Calculated properties

With DFT-LDA, we obtain for hexagonal C40 TiSi$_{2}$ a density of states within about 0.2 eV of the Fermi energy of 0.397 states/eV per atom.
With AM05, we obtain for Al6N5As in R3 (-1% biaxial strain in the (0001) plane) a calculated bandgap of 2.30 eV.
Calculations on Hf$_{3}$SSe$_{3}$Te$_{2}$ in #156 with rev-vdW-DF2 yield a density of states within about 0.2 eV of the Fermi energy of 0.245 states/eV per atom.
Calculations on Zr$_{3}$In$_{2}$S$_{6}$ in #12 ((010) biaxial strain, ε = -1.5%) with r2SCAN meta-GGA yield an average volume per atom of 23.3 Å³/atom.
With r2SCAN meta-GGA, we obtain for SrSbO$_{3}$ in #12 a mean distance d$_{avg}$ of the 6 nearest atoms from the Sb site of 2.127 Å.
With rVV10, we obtain for C$_{5}$H$_{4}$N$_{2}$O$_{2}$ in #11 (-3% [010] uniaxial strain, lateral dimensions fixed) (remark: doubtful) an electron effective mass of 2.99 m_e.
With DFT (PBEsol), we obtain for Pt$_{3}$Co$_{3}$Al$_{2}$ in #47 a polycrystalline P-wave velocity of 5.085 km/s, a polycrystalline transverse sound velocity of 2.597 km/s and a Debye temperature (elastic) of 369.1 K.
Calculations on HfCr$_{3}$Al$_{2}$C$_{2}$ in #156 with HSE06 hybrid DFT yield an average volume per atom of 12.0 Å³/atom.
With DFT (PBEsol), we obtain for Co$_{3}$Ni$_{2}$GeSi$_{4}$ in #38 an E$_{form}$ of -0.39 eV/atom.
Calculations on InZnI$_{3}$ in #12 with TM (remark: doubtful: it includes the strain energy of another functional's geometry) yield an E$_{form}$ of -0.64 eV/atom.
Calculations on ScZr$_{4}$TiSi$_{4}$ in #83 with HSE06 hybrid DFT yield an E$_{form}$ of -0.92 eV/atom.
With rev-vdW-DF2, we obtain for N$_{2}$S$_{7}$ in #2 (remark: doubtful) an electron effective mass of 1.17 m_e.